Simulation summary

intermetallic MgLa2Sn9 [P4/mmm], Pb_Sn defect (site 3 of 4), 1 in every 18 substituted by rev-vdW-DF2 => density of states within about 0.4 eV of the Fermi level 0.525 states/eV per atom
CdO [Fm-3m], neutral Li interstitial, 32-atom cell by LDA => density of states within about 0.4 eV of the Fermi level 0.037 states/eV per atom
intermetallic Mn3Fe2Pd2Ni3 [P4mm] by AM05 => density of states within about 0.4 eV of the Fermi level 0.889 states/eV per atom, spin polarisation near the Fermi level -33.25 %, largest spin moment on one atom 3.481 μB
intermetallic Y2Pt3Pd3 [Pmmm] by HSE06 => density of states within about 0.4 eV of the Fermi level 0.425 states/eV per atom
intermetallic Ba5Rh2Au [Fmmm], Ni_Au defect, 1 in every 4 substituted by PBEsol => density of states within about 0.4 eV of the Fermi level 0.662 states/eV per atom
paramontroseite VO2 by WC => density of states within about 0.4 eV of the Fermi level 0.484 states/eV per atom, spin polarisation near the Fermi level 93.53 %, largest spin moment on one atom 1.008 μB
calcium copper platinum germanide Ca2Cu4PtGe3 [C222], As_Ge defect (4-fold site), 1 in every 9 substituted by HSE06 => density of states within about 0.4 eV of the Fermi level 0.314 states/eV per atom
In3GaTe3Se [P1] by LDA => density of states within about 0.4 eV of the Fermi level 0.409 states/eV per atom
lanthanum palladium manganese germanide LaPdMnGe2 [I-4m2], neutral V_Mn defect, simulation box of 25 atoms by PBEsol => density of states within about 0.4 eV of the Fermi level 0.579 states/eV per atom, spin polarisation near the Fermi level 8.91 %, net spin moment of the cell 14.04 μB, largest spin moment on one atom 3.305 μB
L12 Al3Ti [Pm-3m], Ta_Ti defect, 1 in every 8 substituted by r2SCAN+SOC => density of states within about 0.4 eV of the Fermi level 0.520 states/eV per atom
intermetallic AuCu5 [P-62m] by HSE06 => density of states within about 0.4 eV of the Fermi level 0.244 states/eV per atom
TiAl12 [Im-3] by PBEsol => density of states within about 0.4 eV of the Fermi level 0.545 states/eV per atom
ScRuPb2O6 [P21/c], neutral Pb-on-Sc antisite, 40-atom cell by r2SCAN (remark: not the ground state) => density of states within about 0.4 eV of the Fermi level 0.148 states/eV per atom, spin polarisation near the Fermi level -53.87 %, net spin moment of the cell 11 μB, largest spin moment on one atom 1.842 μB
zirconium niobium molybdenum nitride Zr3Nb2MoN6 [P-6m2] by HISS => density of states within about 0.4 eV of the Fermi level 0.339 states/eV per atom
cobalt palladium silicide Co2PdSi2 [P4/mbm] by r2SCAN => density of states within about 0.4 eV of the Fermi level 0.512 states/eV per atom
intermetallic Fe2PtNi2 [P4mm], Al_Ni defect (site 1 of 4), Al doping level: 25% by LDA => density of states within about 0.4 eV of the Fermi level 1.025 states/eV per atom, spin polarisation near the Fermi level -33.92 %, net spin moment of the cell 11.77 μB, largest spin moment on one atom 2.628 μB
titanium platinum phosphide TiPt5P [P4/mmm] by LDA => density of states within about 0.4 eV of the Fermi level 0.646 states/eV per atom
barium yttrium manganese phosphide BaYMn4P4 [P4/mmm], neutral Ba_Y defect, simulation box of 40 atoms by r2SCAN => density of states within about 0.4 eV of the Fermi level 0.464 states/eV per atom, spin polarisation near the Fermi level -7.49 %, net spin moment of the cell 31.77 μB, largest spin moment on one atom 2.148 μB
Mg3Pt12Bi [P4/mmm], neutral Pt vacancy (site 1 of 5), 32-atom cell by PBEsol => density of states within about 0.4 eV of the Fermi level 0.696 states/eV per atom
hafnium oxide Hf2O [Pnnm], Cl_O defect, 1 in every 8 substituted by r2SCAN => density of states within about 0.4 eV of the Fermi level 0.321 states/eV per atom
lanthanum ruthenium cobalt boride LaRuCoB2 [I-4m2], neutral Co_Ru defect, simulation box of 25 atoms by HSE06 => density of states within about 0.4 eV of the Fermi level 0.220 states/eV per atom
Ti4CuAl3 [P3m1], In substituting for Al (next to 9 Al and 3 Cu), 1 in 12 by r2SCAN => density of states within about 0.4 eV of the Fermi level 0.813 states/eV per atom
Ga3B15P16O2 [Cm], intermediate pair configuration by r2SCAN => density of states within about 0.4 eV of the Fermi level 0.014 states/eV per atom
rhodium germanide RhGe4 [P3121], Al_Ge defect (site 1 of 3), 1 in every 24 substituted by PBEsol => density of states within about 0.4 eV of the Fermi level 0.280 states/eV per atom
HfTe3Se [Ama2] by r2SCAN+SOC => density of states within about 0.4 eV of the Fermi level 0.183 states/eV per atom, energy of mixing from HfTe4 and HfSe4 in the P4/mcc structure 2.670 meV/atom
CrAl [P4/nmm], neutral Cr vacancy, 32-atom cell by LDA (remark: doubtful: the result may owe much to the strain of another method's geometry) => density of states within about 0.4 eV of the Fermi level 0.699 states/eV per atom
cobalt gallium germanide Co3Ga3Ge [R-3m] by r2SCAN+rVV10 => density of states within about 0.4 eV of the Fermi level 0.396 states/eV per atom, spin polarisation near the Fermi level 11.92 %, largest spin moment on one atom 0.594 μB
Mg2Cd2S3Te [Cmmm], neutral Cd-on-Mg antisite, 32-atom cell by r2SCAN => density of states within about 0.4 eV of the Fermi level 0.074 states/eV per atom
intermetallic La8AgGa2 [P-1] by HISS => density of states within about 0.4 eV of the Fermi level 0.772 states/eV per atom
intermetallic Mg2Zn3Al [R-3m], neutral Al_Zn defect, simulation box of 24 atoms by r2SCAN => density of states within about 0.4 eV of the Fermi level 0.316 states/eV per atom
Cr16Si2Al9 [C2/m], two solute atoms near each other by LDA => density of states within about 0.4 eV of the Fermi level 0.743 states/eV per atom
MoTiS3Se [R3m] by TM => density of states within about 0.4 eV of the Fermi level 0.327 states/eV per atom